DFT results

Ru8SiGe3 (Pm) by PET-OMat-S (machine-learned potential) -> G$_{VRH}$ 91.55 GPa, Young's modulus (Voigt–Reuss–Hill average) 243.0 GPa, highest Γ-point phonon frequency of the simulation cell 344.0 cm-1, energy relative to the composition-weighted average of Ru$_2$Si and Ru$_2$Ge in their Pnma forms 3.378 meV per atom, Poisson's ratio (Hill) 0.327, v$_L$ (polycrystal) 5.814 km/s
GaHfV (P4/nmm) by PET-MAD-S 1.6 (machine-learned potential) -> G$_{VRH}$ 42.54 GPa, Young's modulus (Voigt–Reuss–Hill average) 115.5 GPa, elastic stiffness coefficient c$_{11}$ 152.7 GPa, elastic stiffness coefficient c$_{12}$ 145.8 GPa, elastic stiffness coefficient c$_{13}$ 91.41 GPa, elastic stiffness coefficient c$_{33}$ 251.6 GPa
LaScCuNi3 (P3m1) by PET-OMat-S (machine-learned potential) -> G$_{VRH}$ 20.41 GPa, Young's modulus (Voigt–Reuss–Hill average) 56.89 GPa, highest Γ-point phonon frequency of the simulation cell 236.4 cm-1, energy relative to the composition-weighted average of LaScCu$_4$ and LaScNi$_4$ in their P6/mmm forms -3.652 meV per atom, Poisson's ratio (Hill) 0.394, v$_L$ (polycrystal) 4.138 km/s
Ga$_4$S$_3$Se (C2/m) by PET-OMat-S+D3(BJ) (machine-learned potential) -> G$_{VRH}$ 20.55 GPa, Young's modulus (Voigt–Reuss–Hill average) 51.33 GPa, Poisson's ratio (Hill) 0.249
LaNa$_2$S$_4$Y (P2/m) by vdW-DF2 -> G$_{VRH}$ 25.55 GPa, Young's modulus (Voigt–Reuss–Hill average) 63.54 GPa, Poisson's ratio (Hill) 0.243, v$_L$ (polycrystal) 4.778 km/s, S-wave velocity of the polycrystalline material 2.783 km/s, Debye temperature from elastic wave velocities 313.1 K
BaSr2Au6 (P6/mmm) by PET-OMat-S (machine-learned potential) -> G$_{VRH}$ 14.68 GPa, Young's modulus (Voigt–Reuss–Hill average) 39.76 GPa, elastic stiffness coefficient c$_{11}$ 87.92 GPa, elastic stiffness coefficient c$_{12}$ 66.98 GPa, elastic stiffness coefficient c$_{13}$ 26.09 GPa, elastic stiffness coefficient c$_{33}$ 45.22 GPa
AsMnRu$_2$ (Fm$\bar{3}$m) by PET-OMat-S (machine-learned potential) -> G$_{VRH}$ 75.44 GPa, Young's modulus (Voigt–Reuss–Hill average) 200.4 GPa, elastic stiffness coefficient c$_{11}$ 286.1 GPa, elastic stiffness coefficient c$_{12}$ 148.9 GPa, elastic stiffness coefficient c$_{44}$ 80.36 GPa, Poisson's ratio (Hill) 0.328
Cl$_3$CuNa$_2$ (I4/mmm) by GGA-PBEsol -> G$_{VRH}$ 15.19 GPa, Young's modulus (Voigt–Reuss–Hill average) 39.49 GPa, Poisson's ratio (Hill) 0.300, v$_L$ (polycrystal) 4.172 km/s, S-wave velocity of the polycrystalline material 2.229 km/s, Debye temperature from elastic wave velocities 275.2 K